LiGeSi(11-20) (space group #160), d_slab = 9.7 Å by r²SCAN+D3(BJ)-ATM -> calculated band gap 0.00 eV
MgCd3O4 (space group Cm) by DFT-r2SCAN -> calculated band gap 0.72 eV